Calculated properties

- In$_{2}$BAs$_{3}$ in No. 44, (100)-oriented surface, 7.8 Å thick: r²SCAN E$_{surf}$ 0.4 J/m2